Computed values

* GaAl$_{3}$InCuO$_{8}$ (R3m, rhombohedral): DFT-PBEsol (remark: without LO-TO splitting) top optical phonon 750 cm⁻¹
* PdSiS$_{3}$ (C2/m, monoclinic), -0.75% axial strain in the [010] direction: r2SCAN+rVV10 (remark: without LO-TO splitting) top optical phonon 573 cm⁻¹
* MgPb$_{4}$S$_{5}$ (R$\bar{3}$m, rhombohedral), at 1 GPa: DFT-HSE06 (remark: without LO-TO splitting) top optical phonon 292 cm⁻¹
* CaZrO3 (Pm-3m), on the lattice of CaGeO3: rigid-ion Morse (force field) (remark: without LO-TO splitting) top optical phonon 1651 cm⁻¹
* Ga$_{2}$InN$_{2}$As (P3m1, trigonal), at 5 GPa: PET-OMat-S (machine-learned potential) (remark: without LO-TO splitting) top optical phonon 630 cm⁻¹
* ordered RbCl$_{0.25}$Br$_{0.75}$ (Pm$\bar{3}$m, cubic): DFT-r2SCAN (remark: without LO-TO splitting) top optical phonon 99 cm⁻¹
* NbHf$_{2}$YO$_{8}$ (I$\bar{4}$, tetragonal): DFT-PBEsol (remark: without LO-TO splitting) top optical phonon 774 cm⁻¹
* MnIrCoGe (F-43m): DFT-PBEsol (remark: without LO-TO splitting) top optical phonon 251 cm⁻¹
* ordered Zn$_{0.25}$Mg$_{0.75}$S$_{0.75}$Se$_{0.25}$ (R3m, rhombohedral), same cell size and shape as CdMg$_{3}$S$_{3}$Se: DFT-r2SCAN (remark: without LO-TO splitting) top optical phonon 371 cm⁻¹
* monoclinic In2SSeTe (No. 11): rVV10 (remark: without LO-TO splitting) top optical phonon 250 cm⁻¹
* GaNaSTe (P$\bar{3}$m1, trigonal), same cell size and shape as InGaSTe: rVV10 (remark: without LO-TO splitting) top optical phonon 235 cm⁻¹
* CaMgScWO6 (Cm): SevenNet-0 (machine-learned potential) (remark: without LO-TO splitting) top optical phonon 765 cm⁻¹
* V2B3 (Cmcm), +3% uniaxial strain along [100], other dimensions held: DFT-PBEsol (remark: without LO-TO splitting) top optical phonon 935 cm⁻¹
* SiCO2Cl (C2/m): DFT-PBEsol (remark: without LO-TO splitting) top optical phonon 1666 cm⁻¹
* HfZr4Se10 (P-3m1), +3% uniaxial strain along [11-20]: r2SCAN+rVV10 (remark: without LO-TO splitting) top optical phonon 259 cm⁻¹
* Al$_{3}$Ga$_{2}$TlAs$_{6}$ (P3m1, trigonal): DFT-PBEsol (remark: without LO-TO splitting) top optical phonon 363 cm⁻¹
* Ti2Se3 (R-3c), -0.5% biaxial strain in the (0001) plane: MACE-MPA-0 (machine-learned potential) (remark: without LO-TO splitting) top optical phonon 201 cm⁻¹
* Ni4Mg3In5 (P-43m): DFT-PBEsol (remark: without LO-TO splitting) top optical phonon 246 cm⁻¹
* IrTi (Cmmm, orthorhombic), under biaxial strain of +1.5% in the (001) plane: GAM (remark: without LO-TO splitting) top optical phonon 293 cm⁻¹
* AuHgPd$_{2}$Sc$_{2}$ (Amm2, orthorhombic): DFT-PBEsol (remark: without LO-TO splitting) top optical phonon 246 cm⁻¹
* AgNi$_{3}$Co$_{2}$ (P4/mmm, tetragonal), under biaxial strain of +1.5% in the (001) plane: SevenNet-0 (machine-learned potential) (remark: without LO-TO splitting) top optical phonon 265 cm⁻¹
* LuSbO$_{4}$ (I4$_{1}$/a, tetragonal): r2SCAN+D3(BJ) (remark: without LO-TO splitting) top optical phonon 747 cm⁻¹
* ordered HgSn$_{0.5}$Si$_{0.5}$P$_{2}$ (I$\bar{4}$, tetragonal): N12 (remark: without LO-TO splitting) top optical phonon 459 cm⁻¹
* Pb$_{2}$Mg$_{4}$BaSi (P4/mmm, tetragonal): HSE12 (remark: without LO-TO splitting) top optical phonon 264 cm⁻¹